DFT results

formula; space group; system; method; remark; κ_L reduction at room temperature [%]; defect contribution to the thermal resistivity at room temperature [m K/kW]
m-ZrO₂; -; Al_Zr, charge -1, no free-carrier scattering, 1e20 defects/cm³, averaged over directions; HSE06 (partly with r2SCAN force constants) + T-matrix and Boltzmann transport; "the same calculation in r2SCAN missed its lab check on dopants that give free carriers; the defect's scattering is probably a little low; the host's anharmonic force constants fit less well than usual"; 13; 13
4H-SiC; -; N_C, 4H polytype, hexagonal (h) C site, charge +1, no free-carrier scattering, 1e20 defects/cm³, averaged over directions; PBEsol (partly with r2SCAN force constants) + T-matrix and Boltzmann transport; "the same calculation in r2SCAN missed its lab check on dopants that give free carriers; the defect's scattering is probably a little low"; 3.3; 0.079
ZnInGaO₄; R3m; B_Ga, ordered model, charge +2, B relaxed off the site, no free-carrier scattering, 1e20 defects/cm³, averaged over directions; r2SCAN + T-matrix and Boltzmann transport; "this method missed its lab check on dopants that give free carriers; the defect's scattering is probably a little low; the real, disordered material conducts heat much less well; probably a little high, from the phonon mesh"; 34; 21
MgO; Fm-3m; interstitial Fe, charge +2, 4 unpaired electrons, no free-carrier scattering, 1e20 defects/cm³; PBEsol (partly with r2SCAN force constants) + T-matrix and Boltzmann transport; "the same calculation in r2SCAN missed its lab check on dopants that give free carriers; the defect's scattering is probably a little low; leaves out scattering by the defect's spin or reorientation"; 43; 14